DFT results

Fr2CuAgTiS4 [C222] by r2SCAN+D3(BJ)-ATM → lowest optical phonon at the zone centre (negative if imaginary) 24.36 cm⁻¹, mean electronic relative permittivity 4.969, long-wavelength refractive index (mean over directions) 2.229
Sn7Se5Te2 [R-3m, No. 166] by SevenNet-0 (machine-learned potential) (remark: without LO-TO splitting) → highest zone-center phonon 155 cm⁻¹
Al3NPAs [Cm, No. 8] by DFT (r2SCAN) → highest zone-centre vibration of the computed cell 664.5 cm⁻¹
AcHgO6I [P312, No. 149], under biaxial strain of +3% in the (0001) plane, other dimensions fixed by hybrid DFT (HSE06) → calculated smallest direct gap 2.860 eV
RuGa2 [Fddd], +1% biaxial strain in the (100) plane by MN12-SX → calculated band gap 0.66 eV; vs measured: unstrained RuGa2 (Fddd): optical gap = 0.85 eV (300 K, direct)
Y2RhSi2 [P4/mbm] by PET-OMAD-S (machine-learned potential) → formation energy -1.00 eV per atom
NbCdBr4 [C2/m, No. 12] by HSE06+D3(BJ) (remark: without LO-TO splitting) → highest zone-center phonon 264 cm⁻¹
YRh3Sn2 [P6mm, No. 183] by PET-OMat-S (machine-learned potential) (remark: without LO-TO splitting) → highest zone-center phonon 234 cm⁻¹
GeSi7 [P3m1], -1% biaxial strain in the (10-10) plane by DFT (r2SCAN) → lattice constant c 12.60 Å, density 2.783 g/cm³, mean distance to the nearest neighbour 2.347 Å, shortest distance from Ge to its first shell of neighbours 2.361 Å, longest distance from Ge to its first shell of neighbours 2.392 Å, strain normal to the (10-10) plane 0.444 %
MgPb2Ge2S5 [R3m, No. 160] by DFT-PBEsol (remark: without LO-TO splitting) → highest zone-center phonon 289 cm⁻¹
La6Cu3Ni [Amm2], -0.5% uniaxial strain along [010] by DFT-PBEsol (remark: without LO-TO splitting) → highest zone-center phonon 127 cm⁻¹
CaMgSe2 [R-3m, No. 166] by DFT-PBEsol → calculated smallest direct gap 2.640 eV
In2GaAl2Sb5 [I-4m2, No. 119] by PET-MAD-S 1.6 (machine-learned potential) → shear modulus (Hill average) 23.69 GPa, Young's modulus (Hill average) 60.74 GPa, elastic constant C11 82.83 GPa, elastic constant C12 20.34 GPa, elastic constant C13 36.12 GPa, elastic constant C33 67.13 GPa
TaNbAu2 [P4/mmm, No. 123], using the TaNbPd2 cell parameters by DFT (LDA) (remark: doubtful) → mean Fermi velocity 4.449 10⁵ m/s
Cs2Pd2PtSe4 [Fmmm, No. 69], under biaxial strain of -1.5% in the (010) plane by DFT-PBEsol (remark: without LO-TO splitting) → highest zone-center phonon 253 cm⁻¹
high-temperature barium metasilicate by DFT (r2SCAN) → formation energy -3.23 eV per atom; vs measured: formation enthalpy = -1620.5 kJ/mol (298 K)
SrTiO3 (strontium titanate) [P2_1/m, No. 11], uniaxial strain ∥ [001]: -1.5% by HISS → calculated band gap 6.65 eV; vs measured: SrTiO3 (perovskite): band gap = 3.2 eV (n-type anode, band-gap light photon energy)
Rb2CsIrCl6 [I4/m, No. 87] by DFT-PBEsol → volume 31.4 Å³ per atom
Hg2SSe [I-42d, No. 122], using the Cd2SSe cell parameters by DFT (r2SCAN) → calculated band gap 0.00 eV
In4P2AsSb [P3m1, No. 156] by DFT (r2SCAN) → formation energy -0.30 eV per atom
PbMgSnSe3 [Imm2] by DFT (r2SCAN) → formation energy -0.80 eV per atom
Ga3SbAs2 [I-4m2, No. 119] by DFT (r2SCAN) → density 5.386 g/cm³, mean distance to the nearest neighbour 2.503 Å, lattice constant a 4.124 Å, lattice constant c 17.43 Å, mean distance from the Sb site to its 4 nearest neighbours 2.605 Å
GaAl2NP2 [Imm2] by vdW-DF2 → shear modulus (Hill average) 58.51 GPa, Young's modulus (Hill average) 142.8 GPa, Poisson's ratio (Hill average) 0.221, Vickers hardness (empirical estimate) 8.835 GPa, longitudinal speed of sound in a polycrystal 7.298 km/s
MgAuZn2Se4 [I-42m, No. 121], under biaxial strain of +2.4% in the (001) plane, other dimensions fixed by PET-OMAD-S (machine-learned potential) → lowest optical phonon at the zone centre (negative if imaginary) 39.89 cm⁻¹